When Al2V3O8 in P43212 is calculated with r2SCAN meta-GGA, the highest magnetic moment on any atom is 1.28 μ_B, the μ_0M_s is 0.00 T and the E(lowest non-FM order) − E(FM) is -25 meV per magnetic atom. When the (010) surface of Ag31CuS16 in Amm2 is calculated with r2SCAN meta-GGA, the E_surf is 0.5 J/m^2.